Computed values

Crystal & Method & Result \\
\hline
BeS(110) on Na3As(10-10), lattice match 2 & r²SCAN+rVV10 with HSE06 band edges & valence band offset ΔEv (positive if lower in Na3As) -2.64 eV; conduction band offset ΔEc (positive if lower in Na3As) 0.725 eV \\
monoclinic MoO2(010)/Pd7Se2(100) junction & r²SCAN+rVV10 & work per unit area to separate the interface into two free surfaces 1.08 J m⁻²; shortest interatomic distance across the interface 2.08 Å; contact potential -0.274 eV \\
P63/mmc Dy(0001) on Im-3m V(110), fit 4 & r²SCAN+rVV10 & work per unit area to separate the interface into two free surfaces 3.29 J m⁻²; shortest interatomic distance across the interface 2.81 Å; contact potential -1.63 eV \\
Sr3As4(010) on TiO2(112) [I41/amd] & r²SCAN+rVV10 with HSE06 band edges & valence band offset ΔEv (positive if lower in TiO2) 3.30 eV; conduction band offset ΔEc (positive if lower in TiO2) 0.841 eV \\